Computed values

crystal; system; theory; remark; result
amorphous InGaZnO4 (cooled at 270 K/ps); "Ga atom (bonded to 4 O; 2.76 Å from the defect) at interstitial H (charge -1; as a hydroxyl; nearest metals Zn at 2.4 Å, Ga at 2.4 Å, Ga at 2.8 Å, Ga at 3.4 Å and Ga at 3.6 Å)"; r²SCAN; "such values missed their lab check; a learned potential made the glass; metals trap two of the electrons, and in HSE06 such forms are almost never as stable as charge +1; includes a lasting rearrangement of the glass"; "nuclear quadrupole coupling constant C_Q of ⁷¹Ga -23.9 MHz; η (EFG) 0.35"
dissociative (e,2e) reaction of gas-phase CoClBr leading to neutral CoCl and the Br⁺ ion; -; CCSD(T)//ωB97X-D3(BJ); "not checked against measurements; spin-contaminated"; thermodynamic threshold (T = 0 K) 15.51 eV
clean Cu(111); "reaction Et2S → C4H9S* + H* (by C-H scission; Et2S = diethyl sulfide), 0.88 nm² cell, gas at 10 Pa"; transition-state theory on optB88-vdW//r2SCAN+rVV10; r2SCAN+rVV10 missed its lab check on sticking probabilities; "Arrhenius activation energy referenced to the adsorbed state at 250 °C 1.37 eV; log10 of the forward rate constant from the adsorbed state (s⁻¹) at 250 °C -0.3; log10 kr (reverse reaction, kr in s⁻¹) at 250 °C 6.4; log10 of the fraction of impinging molecules that react at 250 °C -8.4"
the reaction acac* + HI* → Hacac* + I* on Co(0001); Hacac: acetylacetone (enol), acac: acetylacetonate; harmonic transition-state theory on RPBE//rev-vdW-DF2; no saddle, as the path falls straight to the products; "lg(kf/s⁻¹) at 200 °C, site-normalised, unit coverages 9.7; lg(kf/s⁻¹) at 300 °C, site-normalised, unit coverages 10.2; lg(kf/s⁻¹) at 400 °C, site-normalised, unit coverages 10.5; log10 of the reverse reaction rate per site in s⁻¹ at unit coverages and 300 °C -0.5"